Within hybrid DFT (HSE06), Pd3SnO8 (Pm) is found to have a calculated minimum direct energy gap of 1.93 eV.
Within r2SCANh, tetragonal ordered Ge₀.₇₅Si₀.₂₅ (P4̄m2) is found to have a calculated minimum direct energy gap of 1.27 eV, a calculated energy gap including spin-orbit interaction of 0.91 eV, a volumetric mass density of 4.67 g cm⁻³ and a formation energy ΔE_cp relative to the most competing phases of 7 meV/atom.
monoclinic As₂TeS₂ (C2) was studied in hybrid DFT (HSE06), where its calculated minimum direct energy gap equals 2.36 eV.
Within hybrid DFT (HSE06), tetragonal Be₃MnS₄ (I4̄2m) is found to have a calculated minimum direct energy gap of 3.47 eV.
Within hybrid DFT (HSE06), orthorhombic K₂SiN₂ (Ibam) is found to have a calculated minimum direct energy gap of 3.51 eV.
orthorhombic Cu₂GeO₃ (C222₁) was studied in hybrid DFT (HSE06), where its calculated minimum direct energy gap equals 2.62 eV, its volumetric mass density equals 3.42 g cm⁻³ and its formation energy ΔE_cp relative to the most competing phases equals 83 meV/atom.
monoclinic LiNbMoS₄ (P2/m) was studied in HSE06+D3, where its calculated minimum direct energy gap equals 1.86 eV, its volumetric mass density equals 4.94 g cm⁻³ and its formation energy ΔE_cp relative to the most competing phases equals 36 meV/atom.
Within hybrid DFT (HSE06), hexagonal BaLa₄Si₃O₁₃ (P6₃) is found to have a calculated minimum direct energy gap of 6.46 eV.